Computed values

[HSE06 on r2SCAN geometries] non-crystalline In–Ga–Zn oxide with [In]:[Ga]:[Zn] = 10:1:1, O atom (bonded to 4 In at 2.16 to 2.19 Å), defect-free, melt-quenched sample 1 (remark: such values missed their lab check; a learned potential made the glass): ¹⁷O C_Q = -1.56 MHz
[LAK on r2SCAN geometries] non-crystalline In–Ga–Zn oxide with [In]:[Ga]:[Zn] = 2:1:1, O atom (bonded to 3 In and 1 Ga; 2.92 Å from the defect) at an O vacancy holding one H (charge -1; as H on metal; the missing O was bonded to 1 In, 1 Ga and 1 Zn; nearest metals Zn at 1.9 Å, In at 2.2 Å, Ga at 2.4 Å, Ga at 3.0 Å and Ga at 3.4 Å) (remark: such values missed their lab check; a learned potential made the glass; metals trap two of the electrons, and in HSE06 such forms are almost never as stable as charge +1; includes a lasting rearrangement of the glass): ¹⁷O C_Q = -2.55 MHz
[LAK on r2SCAN geometries] non-crystalline In–Ga–Zn oxide with [In]:[Ga]:[Zn] = 2:1:3, O atom (bonded to 1 Ga and 2 Zn; 2.39 Å from the defect) at an O vacancy (charge 0; the missing O was bonded to 2 In, 1 Ga and 1 Zn; nearest metals Ga at 1.7 Å, In at 2.1 Å, In at 2.4 Å, Zn at 2.7 Å and Zn at 2.9 Å) (remark: such values missed their lab check; a learned potential made the glass; it may ionize in a larger cell): ¹⁷O C_Q = 4.45 MHz
[LAK on r2SCAN geometries] amorphous InGaZnO4 (cooled at 3 K/ps), O atom (bonded to 2 In and 1 Ga; 3.00 Å from the defect) at an O vacancy holding one H (charge +1; as H on metal; the missing O was bonded to 1 In and 2 Ga; nearest metals Ga at 1.5 Å, Ga at 2.0 Å, In at 2.5 Å, In at 3.2 Å and Ga at 3.6 Å) (remark: such values missed their lab check; a learned potential made the glass; includes a lasting rearrangement of the glass): ¹⁷O C_Q = 4.89 MHz
[DFT (r2SCAN)] amorphous In-Zn-O with In:Zn = 5:1, O atom (bonded to 4 In; 3.48 Å from the defect) at an O vacancy (charge 0; the missing O was bonded to 4 In; nearest metals In at 1.8 Å, In at 2.0 Å, In at 2.8 Å, In at 2.8 Å and In at 3.7 Å) (remark: such values missed their lab check; a learned potential made the glass; the structure isn't a minimum in HSE06; it may ionize in a larger cell; includes a lasting rearrangement of the glass): ¹⁷O C_Q = 2.81 MHz, η (EFG) = 0.43
[r2SCAN with semicore states] non-crystalline In–Ga–Zn oxide with [In]:[Ga]:[Zn] = 5:1:3, O atom (bonded to 3 In and 1 Zn at 1.95 to 2.29 Å), defect-free, melt-quenched sample 4 (remark: such values missed their lab check; a learned potential made the glass): ¹⁷O C_Q = 1.32 MHz
[HSE06 on r2SCAN geometries] amorphous In-Ga-Zn oxide (In:Ga:Zn = 1:1:2), O atom (bonded to 1 Ga and 2 Zn; 3.56 Å from the defect) at interstitial H (charge +1; as a hydroxyl; nearest metals Zn at 2.6 Å, In at 2.6 Å, In at 2.8 Å, Zn at 2.8 Å and Ga at 3.0 Å) (remark: such values missed their lab check; a learned potential made the glass): ¹⁷O C_Q = 4.72 MHz
[r2SCAN with semicore states] non-crystalline In–Ga–Zn oxide with [In]:[Ga]:[Zn] = 2:2:1, O atom (bonded to 1 In and 2 Ga at 1.86 to 2.18 Å), defect-free, melt-quenched sample 6 (remark: such values missed their lab check; a learned potential made the glass; the sign means little, as η is near 1): ¹⁷O C_Q = 3.65 MHz
[DFT (r2SCAN)] amorphous In-Ga-O with In:Ga = 3:1, O atom (bonded to 3 In and 1 Ga; to 4 In without the defect; 1.76 Å from the defect) at an O vacancy (charge +2; the missing O was bonded to 3 In and 1 Ga; nearest metals Ga at 1.9 Å, In at 2.3 Å, In at 2.5 Å, In at 2.5 Å and In at 3.4 Å) (remark: such values missed their lab check; a learned potential made the glass; includes a lasting rearrangement of the glass): ¹⁷O C_Q = 1.53 MHz, η (EFG) = 0.56
[HSE06 on r2SCAN geometries] amorphous In-Ga-O with In:Ga = 2:1, O atom (bonded to 3 In and 1 Ga; 3.30 Å from the defect) at interstitial H (charge -1; as a hydroxyl; nearest metals Ga at 2.4 Å, In at 2.6 Å, In at 2.6 Å, Ga at 2.8 Å and In at 2.9 Å) (remark: such values missed their lab check; a learned potential made the glass; metals trap two of the electrons, and in HSE06 such forms are almost never as stable as charge +1): ¹⁷O C_Q = -2.84 MHz
[LAK on r2SCAN geometries] non-crystalline In–Ga–Zn oxide with [In]:[Ga]:[Zn] = 2:1:2, O atom (bonded to 1 In, 1 Ga and 2 Zn at 1.87 to 2.16 Å), defect-free, melt-quenched sample 2 (remark: such values missed their lab check; a learned potential made the glass; the sign means little, as η is near 1): ¹⁷O C_Q = 2.42 MHz
[LAK on r2SCAN geometries] non-crystalline In–Ga–Zn oxide with [In]:[Ga]:[Zn] = 3:1:2, O atom (neighbours Ga at 1.85 Å (which has 4 O), In at 2.08 Å (5 O), In at 2.10 Å (6 O); 2.51 Å from the defect) at interstitial H (charge -1; as H on metal; nearest metals In at 1.8 Å, In at 2.1 Å, Zn at 2.6 Å, Ga at 3.1 Å and In at 3.2 Å) (remark: such values missed their lab check; a learned potential made the glass; usually not the lowest form at this charge): ¹⁷O C_Q = 4.70 MHz, η (EFG) = 0.26
[DFT (r2SCAN)] amorphous In-Ga-Zn oxide (In:Ga:Zn = 4:2:3), O atom (bonded to 3 In and 1 Zn; 2.78 Å from the defect) at an O vacancy (charge 0; the missing O was bonded to 2 In and 1 Ga; nearest metals Ga at 1.6 Å, In at 1.8 Å, In at 1.9 Å, In at 3.1 Å and Ga at 3.3 Å) (remark: such values missed their lab check; a learned potential made the glass): ¹⁷O C_Q = -2.35 MHz, η (EFG) = 0.75
[HSE06 on r2SCAN geometries] amorphous Ga-Zn-O with Ga:Zn = 5:1, O atom (bonded to 3 Ga; 3.25 Å from the defect) at an O vacancy holding one H (charge -1; as H on metal; the missing O was bonded to 2 Ga and 2 Zn; nearest metals Ga at 1.4 Å, Ga at 1.7 Å, Ga at 2.1 Å, Ga at 3.0 Å and Ga at 3.6 Å) (remark: such values missed their lab check; a learned potential made the glass; metals trap two of the electrons, and in HSE06 such forms are almost never as stable as charge +1; the sign means little, as η is near 1): ¹⁷O C_Q = -4.42 MHz
[LAK on r2SCAN geometries] glassy Ga2O3, O atom (bonded to 3 Ga; 3.48 Å from the defect) at an O vacancy holding two H (charge 0; as two H on metals; the missing O was bonded to 3 Ga; nearest metals Ga at 1.8 Å, Ga at 1.8 Å, Ga at 2.5 Å, Ga at 3.1 Å and Ga at 3.5 Å) (remark: such values missed their lab check; a learned potential made the glass): ¹⁷O C_Q = 5.70 MHz
[r2SCAN with semicore states] non-crystalline In–Ga–Zn oxide with [In]:[Ga]:[Zn] = 1:3:2, O atom (bonded to 1 Ga and 2 Zn at 1.79 to 1.94 Å) (the lower in coupling of 2 such), defect-free, melt-quenched sample 2 (remark: such values missed their lab check; a learned potential made the glass): ¹⁷O C_Q = 4.44 MHz